With scalar-relativistic r2SCAN, we obtain for an isolated pair of neutral B and Mn atoms (lowest electronic state found, the interaction energy over the bare nuclei's repulsion) (remark: not checked against measurements) a screening function of the repulsive pair potential at 0.35 Å of 0.146, a screening function of the repulsive pair potential at 0.4 Å of 0.119, a screening function of the repulsive pair potential at 0.45 Å of 0.0987, a screening function of the repulsive pair potential at 0.5 Å of 0.0819, a screening function of the repulsive pair potential at 0.6 Å of 0.0546 and a screening function of the repulsive pair potential at 0.7 Å of 0.0352. Calculations on a neutral Ca atom interacting with a neutral Ti atom in vacuum (lowest state found, φ defined by V(r) = (Z_1Z_2e²/4πε_0r)φ(r)) with scalar-relativistic r2SCAN (remark: not checked against measurements) yield a screening function of the repulsive pair potential at 0.5 Å of 0.0713, a screening function of the repulsive pair potential at 0.6 Å of 0.0506 and a screening function of the repulsive pair potential at 0.7 Å of 0.0351. Calculations on an isolated pair of neutral Hf and Os atoms (lowest electronic state found, the interaction energy over the bare nuclei's repulsion) with scalar-relativistic r2SCAN (remark: not checked against measurements; lacks spin-orbit coupling, which matters here) yield a screening function of the repulsive pair potential at 1.8 Å of -6.76e-05 and a screening function of the repulsive pair potential at 2 Å of -0.000128. Calculations on a neutral Be atom interacting with a neutral Ti atom in vacuum (lowest state found, φ defined by V(r) = (Z_1Z_2e²/4πε_0r)φ(r)) with scalar-relativistic r2SCAN (remark: not checked against measurements; r2SCAN's free Ti atom has a configuration that isn't the lowest in CCSD(T)) yield a screening function of the repulsive pair potential at 2 Å of -0.000543 and a screening function of the repulsive pair potential at 2.2 Å of -0.00147.